Computed values

Q: What does r²SCAN+rVV10 give for C10H18N2O6Zn2 (P21/c, no. 14)?
A: The rms displacement at 298 K (N, a) is 0.115 Å, the rms displacement at 298 K (N, b) is 0.103 Å, the rms displacement at 298 K (N, c) is 0.113 Å, the rms displacement at 298 K (H, a) is 0.178 Å, the rms displacement at 298 K (H, b) is 0.176 Å and the rms displacement at 298 K (H, c) is 0.187 Å.

Q: What does DFT (r2SCAN) give for CaAl2C2 (P-3m1)?
A: The rms displacement at 298 K (Ca, c) is 0.072 Å, the rms displacement at 298 K (Ca, perpendicular to c) is 0.070 Å, the rms displacement at 298 K (Al, c) is 0.060 Å, the rms displacement at 298 K (Al, perpendicular to c) is 0.060 Å, the rms displacement at 298 K (C, c) is 0.070 Å and the rms displacement at 298 K (C, perpendicular to c) is 0.063 Å.

Q: What does DFT (r2SCAN) give for B33 ZrAl?
A: The rms displacement at 298 K (Zr, a) is 0.071 Å, the rms displacement at 298 K (Zr, b) is 0.070 Å, the rms displacement at 298 K (Zr, c) is 0.077 Å, the rms displacement at 298 K (Al, a) is 0.100 Å, the rms displacement at 298 K (Al, b) is 0.074 Å and the rms displacement at 298 K (Al, c) is 0.067 Å.

Q: What does DFT (r2SCAN) give for MgMnTiS4 (Imma, no. 74)?
A: The rms displacement at 298 K (Mg, a) is 0.104 Å, the rms displacement at 298 K (Mg, b) is 0.113 Å, the rms displacement at 298 K (Mg, c) is 0.103 Å, the rms displacement at 298 K (Mn, a) is 0.106 Å, the rms displacement at 298 K (Mn, b) is 0.103 Å and the rms displacement at 298 K (Mn, c) is 0.133 Å.

Task: estimate the DFT (r2SCAN) result for Bi2Ge3O9 (P63/m, no. 176).
Answer: rms displacement at 298 K (Bi, c) 0.082 Å, rms displacement at 298 K (Bi, perpendicular to c) 0.095 Å, rms displacement at 298 K (Ge, c) 0.087 Å, rms displacement at 298 K (Ge, perpendicular to c) 0.075 Å, rms displacement at 298 K (O, c) 0.141 Å and rms displacement at 298 K (O, perpendicular to c) 0.117 Å

Task: estimate the DFT (r2SCAN) result for alpha-ThC2 (C2/c).
Answer: rms displacement at 298 K (Th, a) 0.068 Å, rms displacement at 298 K (Th, b) 0.068 Å, rms displacement at 298 K (Th, c) 0.071 Å, rms displacement at 298 K (C, a) 0.082 Å, rms displacement at 298 K (C, b) 0.081 Å and rms displacement at 298 K (C, c) 0.082 Å

Q: What does r²SCAN+U give for AgCo2F6 (P-1, no. 2)?
A: The rms displacement at 298 K (F, a) is 0.132 Å, the rms displacement at 298 K (F, b) is 0.123 Å and the rms displacement at 298 K (F, c) is 0.115 Å.

Q: What does DFT (r2SCAN) give for YRhTeO6 (P-31c)?
A: The rms displacement at 298 K (Y, c) is 0.062 Å, the rms displacement at 298 K (Y, perpendicular to c) is 0.069 Å, the rms displacement at 298 K (Rh, c) is 0.063 Å, the rms displacement at 298 K (Rh, perpendicular to c) is 0.051 Å, the rms displacement at 298 K (Te, c) is 0.061 Å and the rms displacement at 298 K (Te, perpendicular to c) is 0.051 Å.